Computed values

## sodium hydrogen selenide (space group P21/m, No. 11)
rev-vdW-DF2 results
computed lowest direct bandgap: 2.414 eV

## C8H26Al2N4 (space group P-1), at 4.5 GPa
GW (G₀W₀@r2SCAN) results
computed lowest direct bandgap: 6.290 eV

## RbAs4N3O6 (space group P6/mmm), on the lattice of KAs4N3O6
vdW-DF-C09 results
computed lowest direct bandgap: 3.335 eV

## RaMgPH (space group P3m1, No. 156)
r2SCAN meta-GGA results
computed lowest direct bandgap: 2.679 eV

## carbon dioxide phase I
GW (G₀W₀@PBE) results
computed lowest direct bandgap: 10.73 eV

## Cd2Hg2Zn4SeS7 (space group Pm, No. 6), [010], [001] shear strain component = +1.5%
DFT-LDA results
computed lowest direct bandgap: 0.669 eV

## lead magnesium sulfide (PbMgS2) (space group P3m1, No. 156), at 8 GPa
HSE06@PBE results
computed lowest direct bandgap: 1.603 eV

## cesium mercury gallium telluride (CsHg2GaTe4) (space group I222, No. 23), in the CsHg2InTe4 lattice
DD-r2SCANH results
computed lowest direct bandgap: 2.310 eV

## copper niobium vanadium telluride (Cu6NbVTe8) (space group P-4m2, No. 115)
DFT (PBEsol) results
computed lowest direct bandgap: 0.692 eV

## BaGa2In2O7 (space group R32)
DFT (PBEsol) results
computed lowest direct bandgap: 1.634 eV

## Mg2Zn4Se5Te (space group Cm)
M11 results
computed lowest direct bandgap: 7.101 eV

## TiO2 (space group P63/mmc), at 8 GPa
DFT (PBEsol) results
computed lowest direct bandgap: 3.613 eV
measured: TiO2 (anatase, I41/amd) at ambient pressure: smallest direct gap 3.5 eV

## Mg2CdPbSeTe3 (space group Pm, No. 6)
AM05 results
computed lowest direct bandgap: 1.549 eV

## wurtzite zinc sulfide (space group P63mc, No. 186)
TM results
computed lowest direct bandgap: 2.382 eV
measured: band gap 3.91 eV (2H, 2 K, gap at Gamma)

## Be8CoIrAl2 (space group P-4m2), +0.5% uniaxial strain along [100]
HSE06 hybrid DFT results
remark: doubtful: the k-points may have missed a band edge, or a crossing of bands
computed lowest direct bandgap: 0.965 eV

## GeSe2 (space group I-42d), -1.5% biaxial strain in the (110) plane
HSE06 hybrid DFT results
computed lowest direct bandgap: 2.820 eV
strain energy: 1.509 meV per atom
mean in-plane stress σ∥ (positive = tensile): -0.561 GPa
measured: unstrained GeSe2 (P21/c): band gap 2.5 eV (crystalline)